{"compound": "La2FePdO6", "space_group": "R-3, #148", "method": "DFT-HSE06", "remark": "not the ground state", "highest spin moment of any atom [μB]": 4.057}
{"compound": "Na12Np4O15N", "space_group": "Cmm2, #35", "method": "DFT-r2SCAN", "highest spin moment of any atom [μB]": 2.261}